Calculated properties

Formula, Symmetry, Case, Functional, Remark, Isotropic hyperfine interaction with the ²⁹Si nucleus [MHz], ²⁹Si dipolar hyperfine coupling T (A∥ = a_iso + 2T) [MHz]
diamond cubic elemental silicon, Fd-3m, "Zn–Ge complex (Zn_Si–Ge_Si), charge -1, spin 1/2, about Cs symmetry, nucleus: Si with 4 Si at 2.35 to 2.36 Å, 5.97 Å from the atom with the most spin", HSE, sensitive to the k-mesh; the isotropic part lacks core polarization, -10.6, -3.49